DFT results

Co7Mn3 (#123) was studied in PBEsol (remark: not the ground state; doubtful), where its magnetization M equals 0.42 μB/atom. Within PBEsol, the (101) surface of Fe4CoGa (P4/mmm) (10.8 Å film) is found to have a magnetization M of 1.87 μB/atom. Within PBEsol, a (001) film of FeF2 (about 10 Å thick, with Cl for the outermost F) is found to have a magnetization M of 1.33 μB/atom. The (100) facet of Al3Co4Ta (#139) (8.2 Å film) was studied in r2SCAN, where its magnetization M equals 0.35 μB/atom. Sr4CrFeO6 (C2/m) was studied in PBEsol (remark: not the ground state), where its magnetization M equals 0.49 μB/atom. The (010) surface of Ca2MnO4 (Pbam) (13.9 Å film) was studied in r2SCAN, where its magnetization M equals 0.43 μB/atom. V3TiO8 (#71) was studied in r2SCAN, where its magnetization M equals 0.25 μB/atom. Within r2SCAN, PtCoIr2 (#99) (remark: doubtful) is found to have a magnetization M of 0.41 μB/atom. Within SOGGA, the (11-20) surface of GdCuGe (P63/mmc) (8.4 Å film) is found to have a magnetization M of 2.35 μB/atom. Within HSE06, CrMoW2N4 (#189) (remark: doubtful) is found to have a magnetization M of 0.23 μB/atom. RuOsK2O6 (#166) was studied in GAM, where its magnetization M equals 0.00 μB/atom. Within LDA, the (010) surface of CoPt5 (Cmmm) (17.4 Å film) is found to have a magnetization M of 0.52 μB/atom.